First-principles data

According to HSE06, an O dangling bond (backed by one Si) with Cl in place of the O near the interface of SiO2 on Si(110) (5.8 Å into the amorphous SiO2 from interface 1) (remark: one site in one model; not checked against measurements) has a passivation reaction energy (negative = exothermic) with Cl2 and O2 molecules as reservoirs, EF at mid-gap of Si of -0.38 eV.